crystal & space group & system & functional & remark & me* [m0] \\
\hline
Si6GeC5 & P31m & +1% biaxial strain in the (0001) plane & GGA-PBE & - & 0.32 \\
Sr3AsSb & Pm-3m & at 1 GPa & PBEsol+D3(BJ) & doubtful: the gap is so narrow that the bands may be inverted & 0.04 \\